Calculated properties

We ran r2SCAN+rVV10 on Cs2InGaTeS3 [Cm, #8] and found that its crystallographic density Dx is 4.08 g/cm3, its energy above the convex hull of competing phases is 64 meV per atom and its cohesive energy per atom is 3.48 eV per atom.
We ran r²SCAN on Ca2LaYGa2O8 [Pmc21] and found that its crystallographic density Dx is 5.50 g/cm3, its energy above the convex hull of competing phases is 77 meV per atom and its cohesive energy per atom is 5.90 eV per atom.
We ran r2SCAN+U+rVV10 on copper(II) chromate (CuCrO4) [Cmcm, #63] and found that its maximum local moment m_max is 0.72 Bohr magnetons, its Js is 0.00 T and its energy gain of the FM state over the most stable alternative spin configuration is -3 meV per magnetic atom.
When Al2H6B3C3P5O20 [P21] is calculated with HSEsol, the computed bandgap energy is 6.72 eV.
When zirconium substituting for aluminum in InAlN2 [Cm, #8] is calculated with derived from HSE06, and from a hydrogen-like model (on r2SCAN+rVV10's band mass), and from the study of a defect (r2SCAN+rVV10, against HSE06's band edges), the formation energy of ionized Zr with the Fermi level at the conduction band minimum is 1.33 eV.
We ran r²SCAN on ZrGaAl2(212) surface [P4/mmm, #123] and found that its electron work function is 4.15 eV.
When Sc7Ta8N16 [R-3m, #166] is calculated with r²SCAN, the crystallographic density Dx is 9.58 g/cm3, the energy above the convex hull of competing phases is 126 meV per atom, the cohesive energy per atom is 7.11 eV per atom and the N(EF) is 0.35 per eV per atom.
We ran r²SCAN on CaIr2Si2 [I4/mmm, #139] and found that its crystallographic density Dx is 9.58 g/cm3, its energy above the convex hull of competing phases is -115 meV per atom, its cohesive energy per atom is 6.16 eV per atom and its N(EF) is 0.25 per eV per atom.